Simulation summary

crystal & space group & case & theory & computed gap between filled and empty levels [eV] \\
\hline
silicon & I4_1/amd, No. 141 & V_{Si}^×, under +1% of biaxial strain in the (001) plane, 32-atom cell & PBE & 0.000 \\
Ga5AlAs6 & Pm & neutral As vacancy (site 4 of 6), 24-atom cell & PBEsol+D3(BJ) & 0.000 \\